* amorphous Ga2O3, Ga atom (bonded to 5 O at 1.83 to 2.22 Å), defect-free, quenched sample 2: r2SCAN (remark: such values missed their lab check; a learned potential made the glass) ⁷¹Ga quadrupole coupling constant (C_Q) 15.4 MHz, quadrupole asymmetry parameter η 0.12